DFT results

Q: What does r²SCAN give for RhSiS [P2<sub>1</sub>/c]?
A: The density of electronic states g(E) within roughly 0.4 eV on either side of the Fermi level is 0.181 states/eV per atom.

Task: estimate the r²SCAN result for MnCoFe [Pnma].
Answer: density of electronic states g(E) within roughly 0.4 eV on either side of the Fermi level 1.162 states/eV per atom, arithmetic mean of the Voigt and Reuss shear moduli 183.4 GPa, isotropic Young's modulus in the Voigt–Reuss–Hill (VRH) scheme 460.4 GPa, isotropic Poisson ratio (VRH) 0.255, isotropic aggregate V<sub>P</sub> 7.709 km s⁻¹ and aggregate shear-wave velocity V<sub>S</sub> 4.420 km s⁻¹

Task: estimate the r2SCAN+rVV10 result for Al<sub>6</sub>NiTi [C2].
Answer: density of electronic states g(E) within roughly 0.4 eV on either side of the Fermi level 0.385 states/eV per atom

Task: estimate the HSE result for AlGaPd<sub>2</sub>Mg<sub>4</sub> [P-6m2] (remark: doubtful: the k-mesh, or the interpolation on it, may be too coarse).
Answer: density of electronic states g(E) within roughly 0.4 eV on either side of the Fermi level 0.279 states/eV per atom

Task: estimate the LDA result for AgSb<sub>2</sub>Br<sub>12</sub> [P-1].
Answer: density of electronic states g(E) within roughly 0.4 eV on either side of the Fermi level 0.601 states/eV per atom

Task: estimate the rev-vdW-DF2 result for W<sub>3</sub>NbS<sub>3</sub>Se<sub>5</sub> [P3m1] (+2% (0001) biaxial strain).
Answer: density of electronic states g(E) within roughly 0.4 eV on either side of the Fermi level 0.257 states/eV per atom, elastic strain energy 10.83 meV/atom and mean in-plane stress σ<sub>∥</sub> (positive = tensile) 4.408 GPa

Task: estimate the WC result for NiSiP2 [Ima2].
Answer: density of electronic states g(E) within roughly 0.4 eV on either side of the Fermi level 0.476 states/eV per atom

Q: What does HSE give for Si5S6 [C2/m] (+1.6% uniaxial strain along [100], other dimensions held)?
A: The density of electronic states g(E) within roughly 0.4 eV on either side of the Fermi level is 0.238 states/eV per atom.

Task: estimate the MS-PBEl result for PbSn4HgSe6 [P2/m].
Answer: density of electronic states g(E) within roughly 0.4 eV on either side of the Fermi level 0.247 states/eV per atom

Q: What does rSCAN give for Zr<sub>3</sub>As<sub>4</sub> [I-43d]?
A: The density of electronic states g(E) within roughly 0.4 eV on either side of the Fermi level is 0.216 states/eV per atom.

Task: estimate the HSE result for Nb6CrOsRu4 [Immm].
Answer: density of electronic states g(E) within roughly 0.4 eV on either side of the Fermi level 0.658 states/eV per atom

Task: estimate the MS-PBEl result for NbTi<sub>3</sub>Se<sub>8</sub> [P-6m2].
Answer: density of electronic states g(E) within roughly 0.4 eV on either side of the Fermi level 0.542 states/eV per atom

Task: estimate the WC result for Sn<sub>2</sub>Mn<sub>3</sub>Se<sub>2</sub> [R-3m] (moments aligned ferromagnetically).
Answer: density of electronic states g(E) within roughly 0.4 eV on either side of the Fermi level 0.553 states/eV per atom, degree of spin polarisation around E<sub>F</sub> -12.14 % and largest local magnetic moment (spin contribution) 1.985 μ_B

Task: estimate the r²SCAN result for CrTiB<sub>4</sub> [P6/mmm].
Answer: density of electronic states g(E) within roughly 0.4 eV on either side of the Fermi level 0.443 states/eV per atom

Task: estimate the r²SCAN result for Ni<sub>4</sub>Ca<sub>4</sub>Si<sub>3</sub>Ge [R3] (+4.5% (0001) biaxial strain).
Answer: density of electronic states g(E) within roughly 0.4 eV on either side of the Fermi level 0.373 states/eV per atom, elastic strain energy 30.03 meV/atom and mean in-plane stress σ<sub>∥</sub> (positive = tensile) 5.101 GPa

Q: What does r²SCAN give for PtNi<sub>3</sub>Pd<sub>8</sub> [P1] (+1.6% [100] uniaxial strain, lateral dimensions fixed)?
A: The density of electronic states g(E) within roughly 0.4 eV on either side of the Fermi level is 0.948 states/eV per atom, the degree of spin polarisation around E<sub>F</sub> is -43.23 %, the largest local magnetic moment (spin contribution) is 1.218 μ_B, the elastic strain energy is 2.743 meV/atom and the longitudinal stress in uniaxial tension (+) or compression (−) is 3.787 GPa.

Task: estimate the rSCAN result for Ti5Pb3 [P63/mcm] (+1.2% uniaxial strain along [0001]).
Answer: density of electronic states g(E) within roughly 0.4 eV on either side of the Fermi level 0.975 states/eV per atom

Q: What does GGA-PBEsol give for Al<sub>4</sub>Pt<sub>2</sub>NiRh [Imm2] (-2.4% uniaxial deformation along [010])?
A: The density of electronic states g(E) within roughly 0.4 eV on either side of the Fermi level is 0.425 states/eV per atom.

Task: estimate the AM05 result for Pd<sub>8</sub>PtLi<sub>3</sub> [R-3m].
Answer: density of electronic states g(E) within roughly 0.4 eV on either side of the Fermi level 0.724 states/eV per atom

Task: estimate the GGA-PBEsol result for L10 MnGa [P4/mmm] (remark: not the ground state).
Answer: density of electronic states g(E) within roughly 0.4 eV on either side of the Fermi level 1.374 states/eV per atom and largest local magnetic moment (spin contribution) 2.236 μ_B

Task: estimate the WC result for Hf5ZrSe8 [P1].
Answer: density of electronic states g(E) within roughly 0.4 eV on either side of the Fermi level 0.501 states/eV per atom

Task: estimate the optB88-vdW result for Zn<sub>12</sub>Mn [Im-3].
Answer: density of electronic states g(E) within roughly 0.4 eV on either side of the Fermi level 0.418 states/eV per atom, degree of spin polarisation around E<sub>F</sub> -9.29 % and largest local magnetic moment (spin contribution) 2.579 μ_B

Q: What does vdW-DF-C09 give for P<sub>8</sub>SeS<sub>5</sub> [C2/m]?
A: The density of electronic states g(E) within roughly 0.4 eV on either side of the Fermi level is 0.162 states/eV per atom.

Task: estimate the LDA result for Y<sub>6</sub>AsP<sub>4</sub>Bi [C2/m] (+1.6% [001] uniaxial strain, lateral dimensions fixed).
Answer: density of electronic states g(E) within roughly 0.4 eV on either side of the Fermi level 0.158 states/eV per atom

Q: What does LDA give for PtMnLaGe<sub>2</sub> [I-4m2] (-3% (001) biaxial strain)?
A: The density of electronic states g(E) within roughly 0.4 eV on either side of the Fermi level is 0.815 states/eV per atom, the largest local magnetic moment (spin contribution) is 1.538 μ_B, the elastic strain energy is 17.15 meV/atom and the mean in-plane stress σ<sub>∥</sub> (positive = tensile) is -5.465 GPa.

Task: estimate the optB86b-vdW result for SnTaSi<sub>4</sub>CGe<sub>5</sub> [R3].
Answer: density of electronic states g(E) within roughly 0.4 eV on either side of the Fermi level 0.431 states/eV per atom

Task: estimate the r²SCAN result for In<sub>3</sub>Al<sub>4</sub>P<sub>4</sub>Bi<sub>3</sub> [R3m] (lattice fixed to that of In<sub>3</sub>Al<sub>4</sub>P<sub>4</sub>Sb<sub>3</sub>).
Answer: density of electronic states g(E) within roughly 0.4 eV on either side of the Fermi level 0.191 states/eV per atom

Task: estimate the r²SCAN result for GaAl<sub>2</sub>Zn<sub>3</sub>Rh<sub>6</sub> [Cmmm].
Answer: density of electronic states g(E) within roughly 0.4 eV on either side of the Fermi level 0.272 states/eV per atom

Q: What does AM05 give for CdZn<sub>3</sub>Pt<sub>4</sub>Hf<sub>4</sub> [P-1] (-1.2% (010) biaxial strain)?
A: The density of electronic states g(E) within roughly 0.4 eV on either side of the Fermi level is 0.403 states/eV per atom.

Q: What does r²SCAN give for In<sub>3</sub>Ca<sub>7</sub>O<sub>2</sub> [Cmmm]?
A: The density of electronic states g(E) within roughly 0.4 eV on either side of the Fermi level is 0.298 states/eV per atom.

Q: What does GGA-PBEsol give for PbSnIn<sub>2</sub>Au<sub>8</sub>Sb<sub>4</sub> [Cmmm]?
A: The density of electronic states g(E) within roughly 0.4 eV on either side of the Fermi level is 0.432 states/eV per atom.

Task: estimate the GGA-PBEsol result for NiNb<sub>2</sub> [Cmmm] (ordered variant in Amm2).
Answer: density of electronic states g(E) within roughly 0.4 eV on either side of the Fermi level 1.088 states/eV per atom and energy difference ΔE with respect to the Fmmm ordered configuration 90.24 meV/atom